Simulation summary

hexagonal As4 Ga1 Na3 Sr3 (P63mc) | r²SCAN+rVV10 shifted to the HSE06 gap | static refractive index n(0): 2.76 | electronic contribution to the dielectric constant: 7.63 | index of refraction at 589 nm: 3.17 | Δn (long-wavelength limit): 0.052 | refractive-index anisotropy at 589 nm: 0.039 | energy at which direct absorption first reaches 1 per micrometre: 1.29 eV
orthorhombic Cs2 Hf1 Te3 (Cmcm) | r²SCAN+rVV10 shifted to the HSE06 gap | static refractive index n(0): 2.42 | electronic contribution to the dielectric constant: 5.87 | index of refraction at 589 nm: 2.41 | Δn (long-wavelength limit): 0.399 | refractive-index anisotropy at 589 nm: 0.334 | energy at which direct absorption first reaches 1 per micrometre: 1.59 eV
CeCl2F2 (Cmmm) | r²SCAN+rVV10 shifted to the HSE06 gap | static refractive index n(0): 2.11 | electronic contribution to the dielectric constant: 4.47 | index of refraction at 589 nm: 2.44 | Δn (long-wavelength limit): 0.496 | refractive-index anisotropy at 589 nm: 0.880 | energy at which direct absorption first reaches 1 per micrometre: 2.29 eV
triclinic Cl6 H1 Np1 (P-1) | r²SCAN+rVV10 shifted to the HSE06 gap | static refractive index n(0): 1.90 | electronic contribution to the dielectric constant: 3.61 | index of refraction at 589 nm: 1.97 | Δn (long-wavelength limit): 0.268 | refractive-index anisotropy at 589 nm: 0.313 | Abbe number: 16
orthorhombic Pb1 Ra1 Se2 (Pmm2) | r²SCAN shifted to the HSE06 gap + spin-orbit coupling | static refractive index n(0): 2.98 | electronic contribution to the dielectric constant: 8.86 | index of refraction at 589 nm: 3.63 | Δn (long-wavelength limit): 0.486 | refractive-index anisotropy at 589 nm: 1.459 | energy at which direct absorption first reaches 1 per micrometre: 1.10 eV
trigonal O6 Pt1 Pu1 Zn1 (P-31c) | r²SCAN shifted to the HSE06 gap | static refractive index n(0): 2.62 | electronic contribution to the dielectric constant: 6.85 | index of refraction at 589 nm: 3.01 | Δn (long-wavelength limit): 0.424 | refractive-index anisotropy at 589 nm: 0.745 | energy at which direct absorption first reaches 1 per micrometre: 2.26 eV
cubic K2 O6 Pm1 Pu1 (Fm-3m) | r²SCAN shifted to the HSE06 gap (remark: 4f levels left out) | static refractive index n(0): 2.11 | electronic contribution to the dielectric constant: 4.46 | index of refraction at 589 nm: 2.23 | Abbe number: 11 | energy at which direct absorption first reaches 1 per micrometre: 3.30 eV | theoretical onset energy in excess of the band gap Eg: 0.02 eV
monoclinic S2 Sb1 (P21) | r²SCAN+rVV10 shifted to the HSE06 gap | static refractive index n(0): 3.16 | electronic contribution to the dielectric constant: 9.98 | index of refraction at 589 nm: 3.82 | Δn (long-wavelength limit): 0.268 | refractive-index anisotropy at 589 nm: 0.674 | energy at which direct absorption first reaches 1 per micrometre: 1.84 eV
KLiMnS2 (I-4m2) | r²SCAN shifted to the HSE06 gap | static refractive index n(0): 2.03 | electronic contribution to the dielectric constant: 4.11 | index of refraction at 589 nm: 2.10 | Δn (long-wavelength limit): 0.116 | refractive-index anisotropy at 589 nm: 0.144 | Abbe number: 18
tetragonal PbBiO2I (lead bismuth oxyiodide) (I4mm) | r²SCAN shifted to the HSE06 gap + spin-orbit coupling | static refractive index n(0): 2.59 | electronic contribution to the dielectric constant: 6.68 | index of refraction at 589 nm: 2.91 | Δn (long-wavelength limit): 0.163 | refractive-index anisotropy at 589 nm: 0.323 | energy at which direct absorption first reaches 1 per micrometre: 2.20 eV
orthorhombic Br1 Cl3 Cs2 Hg1 (Immm) | r²SCAN+rVV10 shifted to the HSE06 gap | static refractive index n(0): 1.82 | electronic contribution to the dielectric constant: 3.31 | index of refraction at 589 nm: 1.89 | Δn (long-wavelength limit): 0.068 | refractive-index anisotropy at 589 nm: 0.099 | energy at which direct absorption first reaches 1 per micrometre: 3.56 eV
orthorhombic BiOF (bismuth oxide fluoride) (Pnma) | r²SCAN+rVV10 shifted to the HSE06 gap | static refractive index n(0): 2.16 | electronic contribution to the dielectric constant: 4.67 | index of refraction at 589 nm: 2.22 | Δn (long-wavelength limit): 0.099 | refractive-index anisotropy at 589 nm: 0.104 | Abbe number: 27; vs measured: BiOF (zavaritskite, P4/nmm): refractive index = 2.213 (at 589 nm)